Calculated properties

Crystal & Symmetry & System & Functional & Migration barrier for interstitial Li along the easiest path, by a learned potential [eV] \\
\hline
GdY3V4O16 & C222 & ion: Li, by: interstitial, directions: 1 & a learned potential (on structures that it relaxed and DFT didn't) & 0.09 \\